First-principles data

1. Ag2CdGeS4 (Pna21): r2SCAN+rVV10 heat of formation -0.49 eV/atom
2. Cu2SnBi (P-3m1): SOGGA (remark: doubtful: it includes the strain energy of another functional's geometry) heat of formation 0.01 eV/atom
3. CdBe2SeS2 (Cc): HSE06 heat of formation -0.90 eV/atom
4. Nb2O5 (C2/m): vdW-DF-cx (remark: doubtful: it relaxed to a cell whose proportions differ from the given one's by over 8%) heat of formation -2.69 eV/atom [lab value: Nb2O5 (phase not stated): formation enthalpy = -462.96 kcal/mol (298 K)]